{"formula": "Hf3FeRh2", "sg": "P4/mmm", "case": "(110) surface, 8.8 Å film", "xc": "PBEsol", "remark": "doubtful", "density of electronic states g(E) within roughly 0.2 eV on either side of the Fermi level [states/eV per atom]": 0.579, "largest single-site spin moment (m_max) [Bohr magnetons]": 0.000}
{"formula": "intermetallic MgHfPtPd(110) surface", "sg": "F-43m, cubic", "case": "4.6 Å thin film", "xc": "HSE06", "density of electronic states g(E) within roughly 0.2 eV on either side of the Fermi level [states/eV per atom]": 0.479}
{"formula": "Ti3Rh", "sg": "Cmcm", "case": "(001) surface, 17.5 Å film", "xc": "vdW-DF3-opt1", "density of electronic states g(E) within roughly 0.2 eV on either side of the Fermi level [states/eV per atom]": 1.157}
{"formula": "intermetallic TiPd2Sn", "case": "slab model of the (110) surface, approx. thickness 9 Å, Ni instead of the outermost Pd", "xc": "PBEsol", "density of electronic states g(E) within roughly 0.2 eV on either side of the Fermi level [states/eV per atom]": 0.892}